PBEsol ΔSCF on r2SCAN geometries predicts that an Al atom (bonded to 5 O at 1.81 to 1.95 Å; bonded to the added O; 3.0 Å into the amorphous Al2O3 from the electrode's outer plane) at interstitial O (1.3 Å outside the electrode's outer plane) in a stack of a-Al₂O₃ between two W(110) contacts (6.2 extra O/nm²) (remark: atoms' shifts narrowly missed their lab check; one small model of the interface; the stack has a lower, rebuilt form; the shift's zero is unsure by a few tenths of an eV; the frozen core made Al's shifts 12% off in test molecules) has an Al 2p core-level shift relative to the mean binding energy 3 to 5.5 Å from the metal in defect-free amorphous Al₂O₃ of 0.00 eV, an initial-state term of ΔE_B(Al 2p) relative to the mean E_B at 3–5.5 Å from the metal in defect-free amorphous Al₂O₃ of 0.05 eV and a final-state contribution to the Al 2p core-level shift relative to the average line 3 to 5.5 Å from the metal in defect-free amorphous Al₂O₃ of -0.05 eV.
PBEsol ΔSCF on r2SCAN+rVV10 geometries predicts that a surface Si atom (bonded to 2 Si and Ge, and to Zn of the adsorbate; level with the adsorbate-free surface's top heavy atom) beside the adsorbed product of the step Si-H* + ZnEt2 → Si-ZnEt* + C2H6 on H:Si₀.₅Ge₀.₅(100)-(2×1) with both atoms of every dimer singly H-terminated (adsorbed at a surface density of 0.82 × 10¹⁴ per cm²) (remark: its lab check passed, but had no case like this; one random arrangement of the alloy; the product may have lower forms) has a Si 2p3/2 binding energy (referenced to the vacuum level of the adsorbate-free surface, calibrated to one measured line) of 103.88 eV and a XPS chemical shift of Si 2p3/2 from the substrate component of -0.20 eV.
r2SCAN+rVV10 predicts that a C atom (in C2H5N; bonded to 3 H and N) of reacted SiMe2(NMe2)2 (split into C4H12NSi (on Ta), C2H5N (on Ta) and H (on Ta)) on clean (110) surface of tantalum (adsorbed at a surface density of 0.81 × 10¹⁴ per cm²) (remark: other products may be lower) has a minimum bond distance r_min(C–H) of 1.09 Å, a longest C–H bond length of 1.10 Å, a C–N bond length of 1.47 Å and a z coordinate relative to the highest non-hydrogen atom of the slab without adsorbate of 2.9 Å.
harmonic transition-state theory on r2SCAN+rVV10//rev-vdW-DF2 gives SiICH₃(ads) → SiCH₃(ads) + I(ads) on HfSi(210) (Si termination, b < c < a setting) (remark: the same calculation in rev-vdW-DF2 missed its lab check on barriers) a log10(k_f/s⁻¹) at 200 °C of 10.7, a log10(k_f/s⁻¹) at 300 °C of 11.0, a log10(k_f/s⁻¹) at 400 °C of 11.3 and a 300 °C reverse rate constant per site at unit coverages, log10(k/s⁻¹) of 11.6.
CCSD(T) with measured sublimation enthalpies gives the reaction Ir(C2H4)2Cp(g) + 9/8 NH3(g) → Ir(s) + 7/8 CpH(g) + 7/4 C2H4(g) + 9/8 HCN(g) + 3/2 H2(g) a reaction enthalpy at 298 K of 2.04 eV.
HSE06 gives Ga on Al's site next to a vacancy of Al in α-Al2O3 (R-3c) (charge -1, spin 1, about C1 symmetry, nucleus: O with 3 Al at 1.87 to 1.99 Å, with the most spin) a p-orbital spin population in the atom's PAW sphere of 0.655 electrons.
optB86b-vdW predicts that a bilayer of GaSe-type GaInS2 (S-Ga-In-S from the bottom) on GaSe sliding from AbbA BccB to AbbA CaaC stacking (stacking listed bottom to top, anions in uppercase, layers strained to a common in-plane lattice constant) (remark: not checked against measurements) has a unit cell length a of 3.749 Å, a change in the electrostatic potential step (top vacuum minus bottom vacuum) of 28.8 mV and a switchable out-of-plane polarization P_2D (half the absolute change in dipole per area) of 0.127 pC/m.
r2SCAN+rVV10 gives a single Sn adatom on Mo(100) (remark: this method missed its lab check on metal adatoms; the slab's magnetism may be an artefact) an adatom adsorption energy E_ads (gas-phase atom as zero, negative if bound) of -5.398 eV.
rev-vdW-DF2 gives dmap adsorbed on Al-terminated Ni2Al3(10-11) (dmap: 1-dimethylamino-2-propoxide) a minimum bond length from adsorbed-species oxygen to surface aluminum of 1.94 Å, a minimum bond length from adsorbed-species nitrogen to surface aluminum of 2.28 Å, a longest C-C bond length in the adsorbate of 1.53 Å, a length of the C–O bond in the adsorbed state of 1.43 Å and a longest intra-adsorbate C-N bond length of 1.50 Å.
transition-state theory on r2SCAN+rVV10 with PBEsol's prefactor gives an isolated Zn adatom on Pd(111) (remark: this method missed its lab check on barriers; the slab's magnetism may be an artefact) a hop frequency per pathway in the easiest direction at 25 °C of 1.4e+10 s⁻¹ and a hop frequency per pathway in the easiest direction at 100 °C of 3.8e+10 s⁻¹.
DD-PBE0 on HSE06 geometries gives an Ag substitutional on Si in 4H-SiC (4H polytype, charge -2, spin 1/2, on the hexagonal site of Si, about C1 symmetry, nucleus: Si with 4 C at 1.84 to 1.90 Å, 1.84 Å from the atom with the most spin) (remark: rough, as it's sensitive to the k-mesh; the isotropic part lacks core polarization) an isotropic ²⁹Si hyperfine parameter A_iso of 19.4 MHz and a silicon-29 dipolar hyperfine coupling constant (A∥ − A_iso)/2 of -0.74 MHz.
HSE06 gives a V_N–2F complex near the interface of SiO₂ on the polar GaN faces (1.3 Å deep in GaN, interface 1, Ga-face (0001) GaN/SiO₂) (remark: one site in one model; the defect moves or rebonds away from this site; includes a wider rearrangement of the stack; a lower state of another sort isn't counted; its rebonding leaves an atom further out short of a bond; not checked against measurements) a binding energy relative to 2 atomic F (positive if bound), E_F = 0 at the GaN VBM of 5.31 eV and a binding energy relative to 2 free F atoms (positive if bound), Fermi level at mid-gap of GaN of 8.52 eV.
r2SCAN predicts that a Ga atom (bonded to 6 O; 3.65 Å from the defect) at interstitial H (charge +1; as a hydroxyl; nearest metals Zn at 2.5 Å, Zn at 2.5 Å, In at 2.7 Å, In at 2.7 Å and In at 2.7 Å) in amorphous In-Ga-Zn oxide (In:Ga:Zn = 1:1:2) (remark: such values missed their lab check; a learned potential made the glass; includes a lasting rearrangement of the glass) has a quadrupole interaction constant C_Q of the ⁷¹Ga nucleus of 13.0 MHz and an electric field gradient asymmetry parameter of 0.65.
r2SCAN+rVV10 predicts that a gain peak (mostly the symmetric C-H stretch of CH3 bonded to O) in the infrared difference spectrum (after less before, reacting groups only, field normal to the surface, 20 cm-1 line width) of the step Si-H* + Hf(OMe)4 → Si-Hf(OMe)3* + MeOH on hydrogen-terminated silicon (100)-(2×1) with one hydrogen atom at each end of every dimer (1.2 nm² surface cell) (remark: the product may have lower forms) has a wave number (harmonic) of 2984 1/cm.
rev-vdW-DF2//r2SCAN+rVV10 gives the ligand transfer O* + Htfac → O-H* + tfac* (tfac = trifluoroacetylacetonate), which hands tfac to a top Zr atom (originally bonded to 6 O) on bare (1̄11) surface of monoclinic ZrO₂ (1.33 nm² supercell) (remark: not checked against measurements) an E_ads of the reactant prior to reaction (more negative = stronger binding) of -1.11 eV, a reaction energy ΔE_r from the isolated reactants to the product of -1.99 eV and a reaction energy relative to the separated reactants, surface in its most stable configuration found of -2.34 eV.
HSE06 gives a Zn vacancy in zinc blende ZnS (total magnetization (μB): 0 for q = 0, 1 for q = -1) (remark: one charge is never the lowest (negative U); one vibration describes it poorly; from an extrapolated curve; such values missed their lab check) a Huang–Rhys factor in charge state 0, starting from the geometry of charge state -1 of 35.